First-principles data

[r2SCAN+rVV10] HfZr₂O₆ in C2: computed minimum direct band gap = 4.976 eV